Calculated properties

Au$_{2}$InBi$_{2}$Sb (space group P$\bar{4}$m2) by HSE06 hybrid DFT -> computed electronic band gap 0.00 eV
In$_{4}$GaAl$_{3}$Sb$_{8}$ (space group I$\bar{4}$m2) by HISS+SOC -> computed electronic band gap 0.79 eV